First-principles data

According to PBE+D3, NaGeN (11-20) (P63mc) (6.2 Å film) (remark: doubtful: it includes the strain energy of another functional's geometry) has an E_surf of 1.07 J m-2.
According to HSE06@PBE, a 2D sheet of ordered In0.25Ga0.75Se (Cm) (2 layers) has a calculated E_gap of 1.94 eV.